First-principles data

Within r²SCAN, the Fd-3m germanium host with bismuth impurities at 3.12% occupancy of the Ge site (1.4×10²¹ cm⁻³) (periodic charge-neutral doping, pristine r2SCAN lattice constants, SOC not included, using the L-valley conduction band edge) (remark: not checked against measurements) is found to have a height of the zone-center valley above the bottom of the conduction band in the pure host of -0.062 eV, a Γ-valley energy relative to the conduction band edge (doped minus undoped) of 0.017 eV, an E$_Δ$ − E$_{CBM}$ (undoped, valley at k = 0.81 k$_X$) of 0.346 eV and a (E$_Δ$ − E$_c$)_doped − (E$_Δ$ − E$_c$)_undoped for the conduction valley at k = 0.81 ΓX of -0.024 eV.
Within LAK on r2SCAN geometries, a Zn atom (neighbours O at 1.85, 1.85 and 2.11 Å; H at 1.82 Å; nearest metal Zn at 2.92 Å; 1.82 Å from the defect) at interstitial H (charge 0; as H on metal; nearest metals Zn at 1.8 Å, Zn at 1.8 Å, Zn at 2.8 Å, Ga at 3.1 Å and Ga at 3.1 Å) in low-density a-InGaZnO$_4$ (ρ = 5.53 g/cm³) (remark: a learned potential made the glass; the structure isn't a minimum in HSE06; this form is never the stable one in HSE06) is found to have a s-like net spin within the atom's PAW radius of -0.007 electrons, an atomic p spin population (PAW sphere) of 0.020 electrons and a net spin of d character in the atom's projector augmented-wave sphere of 0.050 electrons.
Within HSE06 on r2SCAN geometries, an O atom (bonded to 1 Ga and 3 Zn; 2.93 Å from the defect) at interstitial H (charge -1; as a hydroxyl; nearest metals Zn at 2.5 Å, Zn at 2.6 Å, In at 2.7 Å, In at 2.9 Å and Zn at 2.9 Å) in amorphous In-Ga-Zn oxide (In:Ga:Zn = 2:1:3) (remark: such values missed their lab check; a learned potential made the glass; it may ionize in a larger cell; metals trap two of the electrons, and in HSE06 such forms are almost never as stable as charge +1; the sign means little, as η is near 1) is found to have an electric quadrupole coupling constant C_Q of the O-17 nucleus of 4.72 MHz.
Within r2SCAN+rVV10, AlCl₃ on the bare (001) surface of anatase TiO₂ (not dissociated, surface concentration 0.78E14 cm-2) (remark: not checked against measurements; partly dissociated, with a bond stretched by over 18%; the real surface's reconstruction is left out; counts from the monomer, though the vapour can be largely dimers; a bond of the surface opens) is found to have an E$_{slab}$+ads − E$_{slab}$ − E$_{ads}$,free of -4.49 eV.
An O atom (bonded to 2 Ga and 2 Zn; 3.11 Å from the defect) at an O vacancy (charge +2; the missing O was bonded to 3 Ga; nearest metals Ga at 2.5 Å, Ga at 2.6 Å, Ga at 2.8 Å, Zn at 3.5 Å and Ga at 3.6 Å) in amorphous In-Ga-Zn oxide (In:Ga:Zn = 1:2:1) was studied in r²SCAN (remark: such values missed their lab check; a learned potential made the glass; includes a lasting rearrangement of the glass), where its electric quadrupole coupling constant C_Q of the O-17 nucleus equals 2.83 MHz and its asymmetry η$_Q$ of the quadrupole coupling tensor equals 0.69.
Within scalar-relativistic PBE0, a pair of neutral Mg and Lu atoms in vacuum (lowest state identified, atoms colliding head-on, vs. initial relative kinetic energy) (remark: not checked against measurements) is found to have a minimum approach distance at an energy of 1000 eV of 0.533 Å and a minimum approach distance at an energy of 3000 eV of 0.3675 Å.
SiH$_2$Cl$_2$(ads) on bare monoclinic-phase ZrO$_2$(-111) (not dissociated, surface concentration 0.75E14 cm-2) was studied in RPBE-D3//r2SCAN+rVV10 (remark: not checked against measurements; at best metastable, as a reacted form is lower in r2SCAN+rVV10), where its E$_{slab}$+ads − E$_{slab}$ − E$_{ads}$,free equals -1.02 eV.
single Pb adatom on suspended graphene with a 555-777 divacancy (3 pentagons, 3 heptagons) (adsorbed state, relaxed) was studied in r2SCAN+rVV10, where its Pb Bader charge equals 0.83 e, its Hirshfeld spin moment of Pb equals 0.00 Bohr magnetons, its total magnetic moment equals 0 Bohr magnetons and its nearest-neighbor Pb–C distance equals 2.35 Å.
Within r²SCAN, Cu_i in amorphous WO$_3$ (total charge +1, E$_F$ halfway between the band edges, sample mean over cells with the metal at each cell's lowest-energy site) (remark: not checked against measurements; a learned potential made the glass; the glass settled further in some cells) is found to have a solution energy relative to bulk Cu of -1.42 eV and an E$_{sol}$ (ref. free Cu atom) of -5.32 eV.
Within RPBE, the Ru self-interstitial atom diffusing along the Σ5 (210) symmetric [001] tilt grain boundary in RuAl with the CsCl structure (remark: not checked against measurements; the defect's lowest form includes an antisite, and might come apart) is found to have a ΔE$_{seg}$ (reference: same defect in bulk RuAl, negative = segregation favored) of -2.76 eV.
Within ωB97M-V//ωB97X-D3(BJ), the gas-phase dissociative electron attachment e⁻ + GeCl(NMe2)2 → Ge(NMe2)2 + Cl⁻ (remark: not checked against measurements) is found to have a thermochemical threshold at 0 K of -1.39 eV.
Within HSE, an yttrium vacancy in C-type yttrium(III) oxide (charge +2, spin 3/2, on the Y site with 6 O at a mean 2.28 Å, about C2 symmetry, nucleus: O with 3 Y at 2.28 to 2.40 Å, with the most spin, mean of 2 alike) (remark: the state is in doubt; the ground state is unsure) is found to have an isotropic hyperfine parameter a for ¹⁷O of -13.8 MHz, an axial component of the ¹⁷O hyperfine tensor, (A∥ − A$_{iso}$)/2 of -42.7 MHz, a ¹⁷O nuclear quadrupole coupling e²Qq/h of -16.6 MHz, an asymmetry of the EFG tensor of 0.01, a Voronoi spin population of the atom of 0.907 electrons and a spin-up minus spin-down s occupation in the atom's PAW sphere of 0.012 electrons.
the reaction CNH* → CN* + H* on Sc/Si-terminated ScSi(010) (axes c < a < b) was studied in rev-vdW-DF2 (remark: this method missed its lab check), where its reaction barrier measured from the adsorbed reactant equals 1.13 eV.
Within RPBE, a manganese dopant on a titanium site in rock salt titanium(IV) carbide [#225] (remark: not checked against measurements) is found to have a one third of the trace of the isotropic elastic dipole tensor, Tr(P)/3 (positive if the defect expands the lattice) of -4.5 eV.
Within r2SCAN+rVV10, wurtzite Al$_{0.75}$Sc$_{0.25}$N doped with Ca on 6.25% of cation sites and charge-compensated by vacancies on 2.08% of the N sites (fully relaxed, single Al$_{33}$Sc$_{12}$Ca$_3$N$_{47}$ SQS) is found to have an effective coordination number of Al of 3.9, a mean bond length at Al sites of 1.899 Å, an effective coordination number of Sc of 4.0, a mean bond length at Sc sites of 2.091 Å, an effective coordination number of Ca of 3.8 and a mean bond length at Ca sites of 2.293 Å.
Within r2SCAN with a full core hole, an O atom (of a hydroxyl; neighbours In at 2.16 Å (which has 6 O), In at 2.16 Å (6 O), Zn at 2.39 Å (5 O); H at 0.985 Å; 0.98 Å from the defect) at interstitial H (charge +1; as a hydroxyl; nearest metals Zn at 2.2 Å, In at 2.5 Å, In at 2.6 Å, In at 2.7 Å and In at 2.9 Å) in a-In–Ga–Zn–O with cation ratio In:Ga:Zn = 10:1:1 (remark: such values missed their lab check; a learned potential made the glass) is found to have an O K-edge absorption onset shift relative to the same atom without the defect of 2.35 eV and a centre-of-gravity shift of the O K-edge absorption spectrum with respect to the same atom in the defect-free cell of 1.06 eV.